DFT results

## La5YAu4Hg2 (I4mm)
r2SCAN+SOC results
density of states within about 0.4 eV of the Fermi energy: 0.823 states/eV per atom

## Ta3NbS8 (R-3m)
r2SCAN+D3(BJ) results
density of states within about 0.4 eV of the Fermi energy: 0.456 states/eV per atom

## La4Au2Zn3Ag3 intermetallic (Fmm2, orthorhombic)
SCAN+rVV10 results
density of states within about 0.4 eV of the Fermi energy: 0.660 states/eV per atom

## niobium molybdenum tungsten boride Nb3Mo2WB6 (C2, monoclinic)
DFT (r2SCAN) results
density of states within about 0.4 eV of the Fermi energy: 0.346 states/eV per atom

## CaPdRuSi2 (F222)
AM05 results
density of states within about 0.4 eV of the Fermi energy: 0.414 states/eV per atom

## WPt intermetallic (P-1, triclinic)
DFT (r2SCAN) results
density of states within about 0.4 eV of the Fermi energy: 0.533 states/eV per atom
isotropically averaged Drude plasma energy: 5.897 eV
bulk resistivity × MFP, directional mean: 9.286 10⁻¹⁶ Ω m²

## PtRhCu10 intermetallic (C2/m, monoclinic)
N12 results
density of states within about 0.4 eV of the Fermi energy: 0.391 states/eV per atom
mixing energy relative to RhCu5 and PtCu5 in the Cmmm structure: 2.363 meV atom⁻¹

## L10 MnPd, -2.25% uniaxial strain along [110], other dimensions held
LDA (VWN) results
density of states within about 0.4 eV of the Fermi energy: 0.603 states/eV per atom
largest local magnetic moment (spin contribution): 3.760 Bohr magnetons
experiment: unstrained MnPd (CuAuI type, P4/mmm): ordered moment 4.4 μB (for Mn, 298 K, neutron diffraction)

## Ta3VCr8 intermetallic (P-4m2, tetragonal)
DFT-LDA results
density of states within about 0.4 eV of the Fermi energy: 1.150 states/eV per atom

## Ti3WO8 (Immm)
HSE12 results
density of states within about 0.4 eV of the Fermi energy: 0.041 states/eV per atom
spin polarization around the Fermi energy: 81.58 %
largest local magnetic moment (spin contribution): 0.939 Bohr magnetons

## niobium zirconium nitride NbZr5N6 (P4/mmm, tetragonal)
hybrid DFT (HSE06) results
density of states within about 0.4 eV of the Fermi energy: 0.294 states/eV per atom

## Ta5Au intermetallic (P2/m, monoclinic)
hybrid DFT (HSE06) results
density of states within about 0.4 eV of the Fermi energy: 0.741 states/eV per atom

## Pb3Si5Ge8 (R3m, rhombohedral)
DFT (r2SCAN) results
density of states within about 0.4 eV of the Fermi energy: 0.127 states/eV per atom

## SrGa4 (Fmmm)
BEEF-vdW results
remark: doubtful
density of states within about 0.4 eV of the Fermi energy: 0.263 states/eV per atom

## Sr4Ir4TlCdSi2 (I4mm, tetragonal)
vdW-DF3-opt1 results
density of states within about 0.4 eV of the Fermi energy: 0.433 states/eV per atom

## Ta2TiN3 (P63/mmc)
DFT (PBEsol) results
density of states within about 0.4 eV of the Fermi energy: 0.429 states/eV per atom
VRH shear modulus G: 228.7 GPa
Hill Young's modulus E_H: 555.9 GPa
elastic constant C11: 578.7 GPa
elastic constant C12: 180.6 GPa
elastic constant C13: 167.6 GPa